PBEsol+U gives a hole polaron in rutile-type SnO2 strained by +1% and −2% a polaron self-trapping energy of 0.972 eV, a migration energy Em of 0.489 eV and an optical detrapping energy of 2.46 eV.
PBEsol+U predicts that a hole carrier in the corundum phase of Al2O3 with applied lattice strains of +1% and 0% has a polaron self-trapping energy of 0.641 eV, a migration energy Em of 0.513 eV and an optical detrapping energy of 2.64 eV.
HSE with exact exchange tuned to Koopmans' condition for each design gives a hole polaron in MgO strained by +0.6% and 0% a polaron self-trapping energy of 0.362 eV, a migration energy Em of 0.0943 eV and a residual energy after hole removal of 0.000 eV.
PBEsol with a tuned U gives a hole carrier in the corundum phase of In2O3 with applied lattice strains of −1.5% and 0% a polaron self-trapping energy of 0.104 eV, a migration energy Em of 0.295 eV and an optical detrapping energy of 1.31 eV.